DFT results

compound, space group, method, result
BiZn₆IO₁₂, "R3̄, #148", HSE06, calculated E_gap 2.37 eV
LiZn₈Zr₉N₁₈, "P3m1, #156", r2SCAN, enthalpy of formation -1.11 eV/atom